- BaCaPt (P4/nmm), (101) surface, 12.2 Å film: BEEF-vdW (remark: doubtful: it includes the strain energy of another functional's geometry) surface energy per unit area 0.59 J/m2
- (10$\bar{1}$0)-oriented Zn$_{3}$Ir$_{2}$Ti$_{3}$ surface (#189), 6.0 Å thick layer: MACE-MPA-0 (machine-learned potential) surface energy per unit area 2.09 J/m2